First-principles data

- a-Ga-Zn-O (Ga:Zn = 5:1) containing an H_i defect, 174-atom sample no. 7, Fermi level at the conduction band minimum, against ½H2: HISS (remark: a learned potential made the glass; the activation energy is too high, to judge by measurements) E$_{f}$ + E$_{m}$ (lowest formation energy, long-range migration barrier), q = +1 1.46 eV
- rhombohedral indium gallium zinc oxide (R3m, no. 160), $\mathrm{Be_{Zn}}$: r²SCAN (remark: this charge state isn't settled) nearest-neighbour distance d$_{NN}$ of Be (neighbour: O), charge +1 1.71 Å, Be displacement from the ideal lattice site, charge state +1 0.14 Å
- orthorhombic Ru$_{2}$Si (Pnma, no. 62), random substitution of ruthenium by silicon, 6.2 per 100 lattice sites, or 9% of the Ru sites: r2SCAN on PBEsol geometries estimated relative weight of Si states in the Fermi-level PDOS 2 %, estimated relative weight of Ru states in the Fermi-level PDOS 98 %
- ZrF$_{4}$ + SiH$_{2}$ → Zr(SiH$_{2}$F)F$_{3}$ (insertion, gas phase): ωB97M-V//ωB97X-D3(BJ) (remark: this method missed its lab check on activation energies) H(TS) − ΣH(isolated starting reactants) at 298 K for step 2 of 2 on the singlet path -99.3 kJ mol⁻¹
- amorphous In-Zn oxide (In:Zn = 5:1), In atom (with a share of the trapped electrons; neighbours O at 2.12, 2.16 and 2.23 Å; nearest metal In at 2.84 Å; 2.12 Å from the defect) at an O vacancy (charge 0; the missing O was bonded to 4 In; nearest metals In at 2.1 Å, In at 2.2 Å, In at 2.6 Å, In at 2.7 Å and Zn at 3.3 Å): HSE06 ΔSCF on r2SCAN geometries (remark: not checked against measurements; a learned potential made the glass; the structure isn't a minimum in HSE06) In 3d core-level binding energy shift relative to the In average in the defect-free film -0.01 eV
- Ru(0001) (clean surface), tetrakis(tert-butoxo)hafnium adsorbed on a full inhibitor layer of 3-hexyne (bound by hexyne → C6H9* + ½ H2; 3.2 per nm²), 1.57 nm² cell: optB88-vdW//r2SCAN+rVV10 (remark: not checked against measurements) molecular adsorption energy, E(surface + molecule) − E(surface) − E(molecule) -1.30 eV
- In3AlAs4 (P-43m), W on Al's site, an ordered alloy: HSE06 (remark: a further charge may be stable) q$_{max}$ (stable charge states) 1 e, lowest stable net charge 0.00 e
- fluorinated (0001)-oriented alpha-phase Al$_{2}$O$_{3}$, fluorine areal density 15.3×10¹⁴ cm⁻², reaction Al(C2H5)3* → Al vacancy + Al(C2H5)3(g) at a top Al atom (originally bonded to 3 O and 3 F), 1.37 nm² cell: HSE06-D3(BJ)//r2SCAN+rVV10 (remark: not checked against measurements) E$_{des}$ of the etch product 0.99 eV
- gaseous AlCl(SH), name: chloro(sulfanyl)aluminium: binary-encounter-Bethe (BEB) theory on Hartree-Fock orbitals with an ωB97M-V threshold (remark: not checked against measurements) Maxwellian-averaged ionization rate coefficient at an electron temperature of 2 eV 4.8e-16 m³/s, Maxwellian-averaged ionization rate coefficient at an electron temperature of 3 eV 3.2e-15 m³/s, Maxwellian-averaged ionization rate coefficient at an electron temperature of 5 eV 1.8e-14 m³/s, Maxwellian-averaged ionization rate coefficient at an electron temperature of 10 eV 8.4e-14 m³/s
- interstitial O in a stack of monoclinic HfO2(001) between Ti3AlC(001) electrodes, 2.1 Å from the electrode's outer plane at interface 2, 7.5×10¹³ per cm²: r²SCAN (remark: one site in one model) number of electrons the electrode gains from the defect, from Bader analysis -0.45, closest-neighbor bond length of the O atom, to Hf 2.04 Å, net Bader charge of the O atom -1.36 e
- hafnium-doped wurtzite AlN (6.25% of the cation sites) with 2.08% compensating cation vacancies, (0001) film at -3% biaxial strain, one quasi-random Al44Hf3N48 cell: r²SCAN (remark: not checked against measurements) longitudinal acoustic velocity along c (open circuit) 10.27 km/s
- isolated neutral Ca–Tl atom pair, lowest electronic state found, classical scattering by the repulsive part of the potential, by centre-of-mass energy: scalar-relativistic r2SCAN (remark: not checked against measurements) diffusion cross section at 100 eV 4.88 Å², diffusion cross section at 300 eV 2.95 Å², diffusion cross section at 1000 eV 1.59 Å², diffusion cross section at 3000 eV 0.832 Å²